Computed values

Formula	Space group	System	Theory	Formation energy per atom [eV atom⁻¹]	experimental value
Sc₂Al	#194	-	r2SCAN meta-GGA	-0.38	-
CuGe₂P₃	#9	-	HSE06 hybrid DFT	-0.14	-
lithium metahafnate	#15	-	r²SCAN+rVV10	-3.04	formation enthalpy = -1774 kJ/mol (monoclinic, 298 K)
La₂PtO₄	#64	-	r2SCAN meta-GGA	-2.81	-
Sc₂NiIr₅B₂	#127	non-spin-polarized	r2SCAN meta-GGA	-0.74	-
columbite-type ZrTi₂O₆	-	-	r2SCAN meta-GGA	-3.46	-
ZrSnO₃	#87	-	r2SCAN meta-GGA	-2.61	-
La₄SnTe₃	#139	-	r²SCAN+rVV10	-1.67	-
Ag2CdSiTe4	I-42m	-	HSE06+D3	-0.17	-
Mg₂GeSe₄	#62	-	r²SCAN+rVV10	-0.99	-
Ti₆O₂N₃	#12	-	r2SCAN meta-GGA	-2.10	-
CsAsSe3	P21	-	r²SCAN+rVV10	-0.62	-
Sc₅GaS₄	#87	-	r²SCAN+rVV10	-1.86	-
NiRhAs	P4mm	-	r2SCAN meta-GGA	-0.21	-
cubic SrMn₇O₁₂	-	-	r2SCAN meta-GGA	-2.23	-
Ti₆GaSn	#38	non-spin-polarized	r2SCAN meta-GGA	-0.31	-
NaCu2NbS4	Ama2	-	r²SCAN+rVV10	-0.87	-
Ti4SiC2	P63/mmc	-	r2SCAN meta-GGA	-0.80	-
Al₆C₃N₂	#166	-	r2SCAN meta-GGA	-0.68	-
Hf₃₆CuSi₁₇C₁₈	#187	-	r2SCAN meta-GGA	-0.83	-
BaPtZn	Pnma	-	r2SCAN meta-GGA	-0.69	-
Ag₁₆HgCd₇Si₈S₃₂	#8	-	r²SCANh	-0.59	-
KCaPt₆B₂	#191	-	r²SCAN+rVV10	-0.53	-
Fe2Ir	Cmcm	-	r2SCAN meta-GGA	-0.16	-
TaW7	P4/mmm	-	BEEF-vdW	-0.05	-
HgSn₄S₈	#166	-	r²SCAN+rVV10	-0.43	-
Zr₂Ir	#227	-	r2SCAN meta-GGA	-0.69	-
CaMg2As2	P-3m1	-	r²SCAN+rVV10	-1.14	-
beta-sulfate of potash	-	-	r2SCAN meta-GGA	-2.05	formation enthalpy = -1433 kJ/mol, or -2.122 eV/atom (arcanite, orthorhombic, 298 K)
Sr₇MgTa₃₂O₈₈	#149	-	r2SCAN meta-GGA	-3.20	-
NpCoGa5	P4/mmm	-	r2SCAN meta-GGA	-0.40	-
CoBe₁₆Sn₇Ge₈As₃₂	#81	-	r2SCAN meta-GGA	-0.21	-